Simulation summary

Crystal & Space group & System & Theory & Remark & Result \\
\hline
SiO2(101) (α-cristobalite, 4.9 single silanols/nm²) & - & reaction O-SnMe(NMe2)2* + NH3 → O-SnMe(NH2)(NMe2)* + HNMe2 (co-reactant's ligand exchange; following O-H* + SnMe(NMe2)3 → O-SnMe(NMe2)2* + HNMe2; the grafted Sn is bonded to one O of the surface), calculated in a cell of 1.63 square nanometers & r²SCAN+rVV10 & - & slab HOMO energy vs. vacuum before reaction -5.52 eV; energy of the slab's lowest unoccupied state relative to the vacuum level before reaction -1.29 eV; Δμ⊥ per cell (TS minus unreacted surface, positive toward vacuum) 0.06 e Å \\
amorphous oxide of Ga and Zn in the atomic ratio 1:5 & - & O atom (bonded to 1 Ga and 2 Zn; 3.17 Å from the defect) at an O vacancy holding two H (charge +2; as one H on metal and a hydroxyl; the missing O was bonded to 1 Ga and 3 Zn; nearest metals Ga at 1.8 Å, Zn at 1.9 Å, Zn at 2.5 Å, Ga at 3.2 Å and Zn at 3.2 Å) & r²SCAN & such values missed their lab check; a learned potential made the glass & electric quadrupole coupling constant C_Q of the O-17 nucleus 3.82 MHz; EFG asymmetry parameter η 0.14 \\
sapphire (Al2O3) & - & complex formed by a N-on-O substitution and a Zr-on-Al substitution, charge -1, spin 1/2, about C1 symmetry, nucleus: Al with 6 O at 1.81 to 1.99 Å, 3.58 Å from the atom with the most spin & r²SCAN on HSE06 geometries & the isotropic part lacks core polarization & a_iso(²⁷Al) 16.9 MHz; ²⁷Al dipolar hyperfine coupling b (A∥ = a_iso + 2b) 0.78 MHz \\
additional bismuth atom in the amorphous Ru50Ta50 matrix & - & initial guess: largest voids, structure relaxed, mean across sites & RPBE on r²SCAN geometries & not checked against measurements; a learned potential made the glass & dissolution energy relative to bulk Bi 2.37 eV \\
second intermediate in the aqueous cleavage of the Si-N bond of SiF2-NH in the ring SiF2NH(SiH2NH) (a cluster model of silicon nitride) by HF with H3O⁺ & - & 3 further explicit waters, etchant at 1 mol/L, its parts already together, associative path; at this point: adduct & B3LYP-D4/C-PCM & - & Si–N(leaving group) distance 1.998 Å \\
clean β-Si3N4(10-10) surface & - & C atom (bonded to 3 H, and to Si of the surface) of intact adsorbed GaMe3, surface coverage 0.76 nm⁻² & r²SCAN+rVV10 & partly dissociated, with a bond stretched by over 18%; at best metastable, as a reacted form is lower & shortest C–H bond length 1.09 Å; length of the longest carbon–hydrogen bond 1.11 Å; bond length between adsorbate C and surface Si 1.91 Å; height z (z = 0 at the top heavy atom of the adsorbate-free surface) 2.2 Å \\
Ge vacancy near the GeO2/Ge(001) interface & - & 7.9 Å deep on the Ge side of interface 1, 4 Ge bonds at the site & HSE06 & one site in one model; this method missed its lab check & 73Ge isotropic hyperfine interaction at the main spin-bearing atom, charge state -3 -162.0 MHz \\
diamond cubic Si & - & complex formed by S on a lattice site and Se on a lattice site, charge +1, spin 1/2, about C3v symmetry, nucleus: Si with 3 Si at 2.33 to 2.35 Å and 1 Se at 2.41 Å, 4.77 Å from the atom with the most spin, mean of 3 alike & DD-PBE0 on HSE06 geometries & probably depends on the cell's size; sensitive to the k-mesh; the isotropic part lacks core polarization & A_iso(²⁹Si) -10.6 MHz; anisotropic ²⁹Si hyperfine constant b (A∥ = a + 2b) -4.49 MHz \\
aqueous-phase splitting of the Ga(OH)2(H2O)-OZn(OH)(H2O)2 cluster at its Ga-O linkage by HF (model for IGZO, ITO and other In, Ga, Zn or Sn oxides) & - & plus 3 explicit H2O, etchant conc. 1 M, route beginning with attachment of the incoming group to the metal & LC-ωPBE-D3(BJ)/SMD//B3LYP-D4 & this method missed its lab check; the change with temperature is unreliable; the metal has fewer neighbors than in many solids, so may react far more easily than its film; the metal may hold too few waters; ωB97M-V's barriers on metals are below measured ones; forms with a further bridge, which can be much lower, were left out & log10(k_Eyring/s⁻¹) per bond at 80 °C with 1 mol/L etchant 7.2 \\
hexagonal La2O3(0001) hydroxylated to 10.0 OH groups per nm² & - & band of the O-H stretch of weakly hydrogen-bonded OH bonded to three La (one mode per cell) at the reacting site after the step O-H* + O-HfCl3* → (O)2HfCl2* + HCl (earlier: HfCl4 binds at O-H and loses Cl as HCl), cell covering 1.2 square nanometres & r²SCAN+rVV10 & such values missed their lab check in r2SCAN+rVV10; one of several forms of this termination; the product may have lower forms; rough for a hydrogen-bonded group & anharmonic frequency (Morse estimate) 3590 cm-1 \\
reaction Ni(iPr-dad)* + O* → Ni* + CH3CH(CH3)NCH(O)CHNCH(CH3)CH3* on Ni(111) & - & iPr-dad: 1,4-diisopropyl-1,4-diazabutadiene & r²SCAN+rVV10//rev-vdW-DF2 & the same calculation in rev-vdW-DF2 missed its lab check; the saddle is only one stage's, and another may be higher; DFT didn't follow the whole path & activation energy relative to the separately adsorbed reactants 1.78 eV \\
fluorinated (-111) facet of m-HfO2 (θ_F = 18.3 nm⁻²) & - & F atom (bonded to W; F-W 1.82 Å) of intact adsorbed WF6, surface coverage 0.76 nm⁻² & r²SCAN on r²SCAN+rVV10 geometries & the surface is metastable, as it has a lower form; a bond of the surface opens & Bader atomic charge q(F) in the electronic ground state -0.55 e \\
Cu & Fm-3m, cubic & rhenium atoms randomly occupying copper lattice sites, 12.0 for every 100 atomic sites of the perfect crystal & r²SCAN on PBEsol geometries & - & approx. Cu share of PDOS(EF) 59 %; approx. Re share of PDOS(EF) 41 % \\
polar orthorhombic (Pca21) Hf0.5Zr0.5O2 with La on 12.5% of the cation sites and compensating vacancies on 3.12% of the O sites & - & clamped to the polar phase's (001) plane at +2% biaxial strain, in its own lowest orientation, one quasi-random Hf14Zr14La4O62 cell & LDA & not checked against measurements; the best-oriented polar phase is strongly distorted & smallest pseudocubic lattice constant 5.010 Å; median of the three pseudocubic lattice parameters 5.169 Å; largest pseudocubic lattice parameter 5.332 Å \\
*CH3CH2CH2CH → *CH3CH2CH2C + *H over Rh(100) & - & - & RPBE//rev-vdW-DF2 & - & reaction barrier measured from the adsorbed reactant 0.08 eV \\
pristine aluminum (111) substrate & - & surface Al atom (bonded to 6 Al, and to N of the adsorbate; 1.3 Å below the adsorbate-free surface's top heavy atom; one of 2 alike) beside reacted NF3 (split into N (on Al) and 3 × F (on Al)), surface coverage 0.91 nm⁻² & r²SCAN on r²SCAN+rVV10 geometries & other products may be lower & Bader atomic charge q(Al) in the electronic ground state 0.80 e; Bader charge on Al in the core-hole state, including the charge of the hole -0.30 e \\
aqueous conversion of [Ti(C10H14N2O8)(H2O)2]²⁺ (dodecahedral, singlet, ligand bound by 2 amine N and 4 carboxyl O, protonated at carboxyl O ×2) to [Ti(C10H14N2O8)(H2O)]²⁺ (pentagonal bipyramidal, singlet, ligand bound by 2 amine N and 4 carboxyl O, protonated at carboxyl O ×2) & - & balanced by liquid water; ligand, in any protonation state: ethylenediaminetetraacetate & r²SCAN-D4/SMD//B3LYP-D4 with no outer waters & not checked against measurements & standard ΔG at 25 °C -4.9 kJ mol⁻¹ \\
SiHMe3 adsorbed on Ge(100)-(2×1), with one OH and one H on each dimer, and every OH on the same side of the row & - & coverage 0.78 per nm², reacted: split into SiC3H10O (with OH from the surface, unbound) and H (on Ge), 1 Si-H bond opened & rev-vdW-DF2//r²SCAN+rVV10 & not checked against measurements; other products may be lower & energy change on reactive adsorption of the gas-phase molecule (negative if exothermic) -1.30 eV \\
gaseous SiMe3Br & - & name: bromotrimethylsilane & G0W0@ωB97X-D3(BJ)//ωB97X-D3(BJ) & not checked against measurements & vertical ionization energy from occupied level 8 (counted from the HOMO, degenerate levels as one) 22.4 eV; vertical ionization energy from occupied level 9 (counted from the HOMO, degenerate levels as one) 23.1 eV; vertical ionization energy from occupied level 10 (counted from the HOMO, degenerate levels as one) 23.8 eV \\
CaF2 (111) surface & - & ligand transfer F* + BCl3 → Cl* + BFCl2, which hands Cl to a top Ca atom (originally bonded to 7 F), simulation cell with a 1.52 nm² cross-section parallel to the surface & r²SCAN+rVV10 & not checked against measurements & E(most strongly bound state found) − E(separated reactants) -2.14 eV; reaction energy from the deepest bound state found to the separated products 1.35 eV \\
diffusion of the pair of substitutional P and a vacancy on Ni sites in bulk CsCl-type NiAl & - & - & PBEsol & not checked against measurements; a path might leave an antisite behind & barrier to migration 1.95 eV \\
interstitial H beneath the Si-terminated (10-11) surface of hexagonal MoSi2 & - & 1.4 H/nm², most stable site at depth ≤ 2.15 Å & r²SCAN+rVV10 on rescaled rev-vdW-DF2 geometries & the same calculation in rev-vdW-DF2 missed its lab check on pure metals & hydrogen absorption energy E_abs referenced to gas-phase 1/2 H2 (negative values are exothermic) 0.64 eV; E − E(H on surface) 1.19 eV \\
4H-SiC & - & complex formed by a P-on-C substitution and an interstitial H atom, h configuration on the C sublattice, M(q = +2) = 0 μ_B, M(q = +1) = 1 μ_B, with the q = +2 state metastable & r²SCAN & one charge is never the lowest (negative U); the pair isn't bound at some charges; such values missed their lab check & E_rel (q = +2, from the q = +1 geometry) 1.53 eV \\
amorphous oxide of Ga and Zn in the atomic ratio 2:1 & - & Zn atom (neighbours O at 1.86, 1.88 and 1.91 Å; nearest metal Ga at 3.10 Å; 2.3 Å from the defect) at an O vacancy (charge +1; the missing O was bonded to 2 Ga and 1 Zn; nearest metals Ga at 1.7 Å, Zn at 2.3 Å, Ga at 3.1 Å, Ga at 3.3 Å and Ga at 3.4 Å) & LAK on r²SCAN geometries & a learned potential made the glass; it may ionize in a larger cell; this form is never the stable one in HSE06 & s-channel spin population in the atom's projector augmented-wave sphere 0.001 electrons; p-projected spin density integrated over the atomic PAW sphere 0.003 electrons; d spin density integrated over the atom's PAW sphere 0.008 electrons \\
MgCp2 adsorbed on bare Pt(111) & - & coverage 0.94 per nm², intact & r²SCAN+rVV10 & partly dissociated, with a bond stretched by over 18% & slab deformation energy 0.48 eV; E_def(adsorbate) 5.05 eV; interaction energy of the strained adsorbate and surface in the distortion/interaction analysis -8.69 eV; nonlocal correlation contribution to the adsorption energy (dispersion) -1.05 eV \\
Cl on O's site in amorphous In-Ga oxide (In:Ga = 1:5) & - & mean over sites & HSE06 (relaxed in HSE06) & a learned potential made the glass; not checked against measurements; some of its traps are shallow in r2SCAN, and may ionise in a larger cell & E_CBM - E(1+/1-) -0.50 eV \\
gas-phase formation of SnH2Cl2 and SiH3Cl from SnHCl3 and SiH4 via ligand exchange & - & - & transition-state theory with Eckart tunneling on r²SCAN-D4//ωB97X-D3(BJ) & not checked against measurements & log10 k_HPL at 100 °C (k in cm³/molecule/s) -31.3; log10 k_HPL at 200 °C (k in cm³/molecule/s) -27.4; log10 k_HPL at 300 °C (k in cm³/molecule/s) -24.9; log10 k_HPL at 400 °C (k in cm³/molecule/s) -23.0 \\
GaAl3P4 & P-43m, cubic & Mg-on-Al substitution, alloy with ordered site occupancies & DD-RSH-CAM & a further charge may be stable; this method missed its lab check & highest stable defect charge state 0.00 e; lowest stable charge state q -1 e \\
rutile TiO2 & - & Pt-on-Ti substitution, μ_tot(q = +2) = 2 μB, μ_tot(q = +1) = 1 μB & HISS & the spin is unsure; depends on the cell's size; such values missed their lab check & spectral width of the emission at T = 0 K (e⁻ capture, initial q = +2) 0.53 eV \\
amorphous oxide of Ga and Zn in the atomic ratio 5:1 & - & O atom (bonded to 2 Ga and 1 Zn; 3.92 Å from the defect) at an O vacancy with one H 2.2 Å away (charge -1; as H on metal; the missing O was bonded to 2 Ga and 1 Zn; the metals nearest to the vacant site are Ga at 1.4 Å, Ga at 1.6 Å, Zn at 2.4 Å, Ga at 2.7 Å and Zn at 3.1 Å) & r²SCAN & not checked against measurements; a learned potential made the glass; metals trap two of the electrons; without the cell's charged background, about 0.2 eV higher per unit of positive charge; with the core hole its sign may differ & initial-state ΔBE(O 1s) vs. the O mean in the defect-free film 0.52 eV; initial-state ΔBE(O 1s) vs. the same atom without the defect -0.02 eV \\
Co substituting for Al at the coincidence interface of Al3Sc(111) with N-terminated WC-type TaN(0001) & - & substituting on the most open Al site, one solute atom per 0.87 nm², matched at 1:4 surface cells, rotated by 0°, TaN strained by -1.6% and -1.6% & r²SCAN & not checked against measurements; an idealized interface, with no sites tried inside the TaN & E_seg vs. substitutional solute in bulk Al3Sc (E_seg < 0: segregation favored) -0.07 eV \\
alpha-PbO2-type polymorph of TiO2 with 1 scandium and 1 vanadium co-substituted for titanium in every 16 formula units & - & most favorable arrangement found, no external stress & LDA & the same calculation in r2SCAN+rVV10 missed its lab check; these methods wrongly put other TiO2 phases below rutile; the α-PbO2-type cell's phonons weren't tested & E_rel (rutile reference) -31.4 meV per formula unit \\